Calculated properties

Q: What does DFT-r2SCAN give for the calcium iron silicide CaFeSi (P4/nmm)?
A: The total magnetic moment per atom is 0.0 μ_B/atom.

Task: estimate the DFT-r2SCAN result for the scandium platinum arsenide Sc6PtAs2 (P-62m).
Answer: total magnetic moment per atom 0.5 μ_B/atom

Task: estimate the r2SCAN+U result for Rb3LiV2F9 (C2/m).
Answer: total magnetic moment per atom 0.0 μ_B/atom

Task: estimate the r2SCAN+rVV10 result for the potassium neptunium bromide KNpBr6 (C2/m).
Answer: total magnetic moment per atom 0.0 μ_B/atom